Computed values

[DFT (r2SCAN)] perovskite SrBiO3: rms displacement along one axis at 298 K (Sr) = 0.097 Å, rms displacement along one axis at 298 K (Bi) = 0.071 Å, rms displacement along one axis at 298 K (O) = 0.110 Å
[r2SCAN+U] Sr3MgCoO6 [C2/c]: vibrational free energy (50 K) = 59 meV/atom, vibrational free energy (100 K) = 57 meV/atom, vibrational free energy (200 K) = 48 meV/atom, vibrational free energy (298 K) = 31 meV/atom, vibrational free energy (600 K) = -60 meV/atom, vibrational free energy (1000 K) = -236 meV/atom